transition-state theory on rev-vdW-DF2//r2SCAN+rVV10 (no better than guessing on published processes) predicts that the initial uptake of tricarbonyl(trimethylenemethane)ruthenium after the inhibitor iodoethane (100 Pa; a full layer wherever it stays) on pristine Ru(0001) against a methylated amorphous SiO2 model of SiOCH bearing 2.8 Si-CH3 and 1.4 OH groups per nm² (partial pressure of the precursor: 10 Pa) (remark: this method missed its lab check on sticking probabilities; first steps on ideal surfaces, not a film's selectivity; one patch of a glass that a learned potential made; the slab may have a lower form; this approach missed its lab check on selectivity; uptake on Ru(0001) is rough; uptake on SiOCH may be too low) has a log10 of the relative uptake rate on Ru(0001) versus SiOCH at 150 °C of -2.3.